Calculated properties

HSE06 gives neutral interstitial N in ZnGaBi [F-43m] (supercell size: 24 atoms) a calculated energy gap between occupied and unoccupied states of 0.000 eV.
LDA gives ordered As2S1.5Te1.5 [Cm] a calculated bandgap energy of 0.36 eV.
HSE06 gives the (11-20) surface of NaGeBiTe3 [P3m1] (6.5 Å film) an EA of 3.91 eV.
r2SCAN gives the (001) surface plane of Ti4W [P21/m] (film thickness 13.8 Å) a ⟨dNN⟩ of 2.622 Å, a film thickness (nucleus to nucleus) of 12.49 Å and a shortest interatomic distance d_min of 2.496 Å.
r2SCAN predicts that CrAu8 [I4/mmm] has a lattice parameter a of 8.725 Å and a unit-cell parameter c of 4.098 Å.
r2SCAN+D3(BJ) gives ZrSn3S8 [P-3m1] a calculated maximum bandgap in the neighbourhood of the Fermi energy of 1.370 eV and a calculated energy gap between occupied and unoccupied states of 1.370 eV.
PBE0 gives ordered RuSi0.5Ge0.5 [P21] (remark: doubtful: it includes the strain energy of another functional's geometry) an energy of mixing ΔE_mix (reference states: RuSi and RuGe, both in space group P213) of 14.03 meV/atom.
r2SCAN gives the (110) surface plane of Ba2PoMnO6 [Fm-3m] (film thickness 11.6 Å) (remark: not the ground state) a surface energy of 1.12 J/m^2.